{"formula": "Si(111) terminated with one H per outermost Si atom", "case": "etch step (*Si)3SiCl + Cl2(g) → (*Si)2SiCl2 + *SiCl (Cl2 breaking the Si-Si back bond), 1.15 nm² cell", "xc": "HSE06-D3(BJ)//r2SCAN+rVV10", "remark": "r2SCAN+rVV10 missed its lab check on barriers; a ligand bridges two atoms, which the equation doesn't show; a lower path may exist; other bonds change too", "E_a,rev [eV]": 1.14}